Calculations on an intermetallic Mg₃Ir₂PdIn₃(101̄0) slab (P6̄2m) (film 19.9 angstroms in thickness) with hybrid DFT (HSE06) (remark: doubtful: it includes the strain energy of another functional's geometry) yield a surface energy γ of 1.34 J/m^2.
Calculations on the (010) face of magnesium lead tin selenide MgPb₂SnSe₄ (C2/m) (film 4.2 angstroms in thickness) with DFT (r2SCAN) yield a surface energy γ of 0.19 J/m^2.
With optB88-vdW, we obtain for an ordered Sr₀.₃₇₅Ca₀.₆₂₅(112̄0) slab (R3̄m) (film 10.0 angstroms in thickness) (remark: doubtful: it includes the strain energy of another functional's geometry) a surface energy γ of 0.51 J/m^2.
Calculations on an InSeO₃F(001) slab (P1̄) (film 6.5 angstroms in thickness) with DFT (r2SCAN) (remark: doubtful: it includes the strain energy of another functional's geometry) yield a surface energy γ of 0.34 J/m^2.
Calculations on the (110) surface of TaRuAu (I4mm) (11.7 Å film) with WC (remark: doubtful: it includes the strain energy of another functional's geometry) yield a surface energy γ of 2.08 J/m^2.
With DFT (r2SCAN), we obtain for the (11-20) surface of TiPdGe (P-6m2) (4.3 Å film) a surface energy γ of 1.61 J/m^2.
With r2SCAN+SOC, we obtain for an intermetallic CaSc₂Pt₃(110) slab (P4/mmm) (film 9.2 angstroms in thickness) (remark: doubtful: it includes the strain energy of another functional's geometry) a surface energy γ of 1.12 J/m^2.
With DFT (r2SCAN), we obtain for the (101) face of barium scandium arsenide BaSc₂As₂ (I4/mmm) (film 8.3 angstroms in thickness) a surface energy γ of 0.86 J/m^2.
With DFT (r2SCAN), we obtain for the (001) face of lithium superoxide (LiO₂) (Pbca) (film 11.0 angstroms in thickness) a surface energy γ of 0.41 J/m^2.
Calculations on the (010) face of calcium ruthenium silicide Ca₂RuSi₂ (C2/m) (film 8.5 angstroms in thickness) with DFT (r2SCAN) yield a surface energy γ of 1.29 J/m^2.
With EAM (force field), we obtain for an intermetallic Ta₂Mo₃(001) slab (P4/mmm) (film 8.0 angstroms in thickness) a surface energy γ of 2.31 J/m^2.
With DFT (r2SCAN), we obtain for an intermetallic PdNi₂Al₃(101) slab (P4/mmm) (film 13.8 angstroms in thickness) a surface energy γ of 2.14 J/m^2.
Calculations on the (110) face of vanadium dioxide (VO₂) (I4/m) (film 14.1 angstroms in thickness) with SevenNet-l3i5 (machine-learned potential) yield a surface energy γ of 0.49 J/m^2.
With hybrid DFT (HSE06), we obtain for an intermetallic Y₅PdIn₄(110) slab (P4/mmm) (film 5.0 angstroms in thickness) (remark: doubtful: it includes the strain energy of another functional's geometry) a surface energy γ of 0.93 J/m^2.
Calculations on an intermetallic Ru₂NiCu₅(112̄0) slab (P3m1) (film 6.4 angstroms in thickness) with hybrid DFT (HSE06) (remark: doubtful: it includes the strain energy of another functional's geometry) yield a surface energy γ of 1.92 J/m^2.
With mBEEF, we obtain for the (100) face of strontium cobalt silicide SrCoSi (P4/nmm) (film 3.9 angstroms in thickness) (remark: doubtful: it includes the strain energy of another functional's geometry) a surface energy γ of 1.11 J/m^2.
Calculations on an intermetallic Mg₃Rh₂Cu(110) slab (P4/mmm) (film 8.9 angstroms in thickness) with DFT-PBEsol yield a surface energy γ of 1.54 J/m^2.
With HISS, we obtain for the (110) surface of Rh2ZnB (Cmcm) (11.2 Å film) (remark: doubtful: it includes the strain energy of another functional's geometry) a surface energy γ of 2.09 J/m^2.
Calculations on an ordered Mg₀.₄Cd₀.₆S₀.₈Te₀.₂(112̄0) slab (R3m) (film 6.3 angstroms in thickness) with r2SCAN+rVV10 yield a surface energy γ of 0.57 J/m^2.
With PET-OMAD-S (machine-learned potential), we obtain for the (11-20) surface of Sr3Bi2 (P-3m1) (5.6 Å film) a surface energy γ of 0.45 J/m^2.
With DFT-PBEsol, we obtain for the (010) surface of Sc3P2 (Pnma) (3.7 Å film) a surface energy γ of 1.70 J/m^2.
With DFT-PBEsol, we obtain for an intermetallic MoRhCo₂(112̄0) slab (P3m1) (film 8.0 angstroms in thickness) a surface energy γ of 2.71 J/m^2.
With MEAM (force field), we obtain for an intermetallic NiCu(001) slab (C2/m) (film 11.5 angstroms in thickness) a surface energy γ of 1.74 J/m^2.
Calculations on a Hf₄InC₂Sb(112̄0) slab (P6̄m2) (film 8.3 angstroms in thickness) with DFT (LDA) (remark: doubtful: it includes the strain energy of another functional's geometry) yield a surface energy γ of 2.35 J/m^2.